DFT results

At the r2SCAN meta-GGA level, SrB2C2 (I4/mcm) shows a static relative permittivity of 17.8.